Simulation summary

TASK run on O-vacancy defect near the interface of an amorphous Al2O3 film on amorphous SiO2, 3.1 Å from interface 1 in a-SiO2, coordinated by 2 Si (remark: one site in one model; includes a wider rearrangement of the stack; the same calculation in HSE06 missed its lab check) finished: transition level above valence band of amorphous Al2O3 (+2/0) = 1.29 eV